First-principles data

r2SCAN+D4 predicts that C<sub>7</sub>H<sub>7</sub>BrN<sub>2</sub>S (P-1) (at p = 2 GPa) has an effective mass of electrons of 2.42 m_e. PBEsol+D3 gives NaBrF<sub>2</sub> (R-3m) (at p = 5 GPa) an effective mass of electrons of 0.77 m_e. BEEF-vdW gives KZnN3O6 (R3) (remark: doubtful) an effective mass of electrons of 5.44 m_e. SCAN gives InAl4As4Sb (I-4m2) (on the lattice of GaAl4As4Sb) an effective mass of electrons of 0.17 m_e. DFT-HSE06 predicts that Ba3MgTa2Se9 (P-3m1) has an effective mass of electrons of 0.23 m_e. DFT-HSE06 predicts that lanthanum yttrium oxide (LaYO<sub>3</sub>) (P-6m2) (+1.6% isotropic strain within the (0001) plane) has an effective mass of electrons of 0.52 m_e. r2SCAN+D3(BJ) predicts that arsenic trisulfide (As<sub>2</sub>S<sub>3</sub>) (P-1) (remark: doubtful) has an effective mass of electrons of 0.89 m_e. DFT-r2SCAN predicts that Hg2Cd3Te5 (R3m) (remark: doubtful: the gap is so narrow that the bands may be inverted) has an effective mass of electrons of 0.03 m_e. r2SCAN+D3(BJ) predicts that C<sub>10</sub>H<sub>10</sub>Fe (P2<sub>1</sub>/c) (at p = 1 GPa) (remark: doubtful) has an effective mass of electrons of 3.80 m_e. DFT (LDA) gives C<sub>16</sub>H<sub>11</sub>ClO (P1) (remark: doubtful) an effective mass of electrons of 6.07 m_e. TASK predicts that HfRuI<sub>6</sub> (P-31m) (remark: doubtful) has an effective mass of electrons of 1.23 m_e. HISS gives COTe (R3m) (at 0.5 GPa) an effective mass of electrons of 0.93 m_e. DFT-PBEsol predicts that NaIn<sub>3</sub>As<sub>2</sub>Se<sub>2</sub> (P-4m2) (remark: doubtful: the gap is so narrow that the bands may be inverted) has an effective mass of electrons of 0.04 m_e. HSE06+D3 predicts that C14H8N2Se3 (Pca21) (at 2 GPa) has an effective mass of electrons of 2.48 m_e. DFT-HSE06 predicts that Li<sub>6</sub>PO<sub>5</sub>Br (F-43m) ((001)-plane biaxial strain: +1.5%, cell clamped out of plane) has an effective mass of electrons of 0.54 m_e. OFR2 gives Cs<sub>4</sub>TaNb<sub>3</sub>N<sub>8</sub> (P-4) an effective mass of electrons of 0.42 m_e. SCAN predicts that BaHfSb<sub>2</sub>O<sub>8</sub> (P-3m1) has an effective mass of electrons of 0.43 m_e. r2SCAN+D3(BJ) gives PbP<sub>2</sub>O<sub>6</sub>F<sub>2</sub> (P-3) an effective mass of electrons of 1.24 m_e. DFT-PBEsol predicts that ordered Cd<sub>0.75</sub>Hg<sub>0.25</sub>S (Amm2) (-0.75% isotropic strain within the (010) plane) has an effective mass of electrons of 0.10 m_e. DFT-r2SCAN gives Cu<sub>2</sub>Ga<sub>2</sub>SiGeSe<sub>8</sub> (C2) an effective mass of electrons of 0.25 m_e. MS-PBEl gives ordered Ba<sub>0.25</sub>Ca<sub>0.75</sub>Te (Cmmm) (remark: doubtful) an effective mass of electrons of 0.40 m_e. DFT (LDA) predicts that SbGaO2S (P4mm) has an effective mass of electrons of 0.29 m_e. mBJ predicts that rhombohedral perovskite lanthanum chromite (+1.5% isotropic strain within the (10-10) plane) (remark: doubtful) has an effective mass of electrons of 1.37 m_e. rev-vdW-DF2 gives ScSeCl (Pmmn) (remark: doubtful) an effective mass of electrons of 1.68 m_e.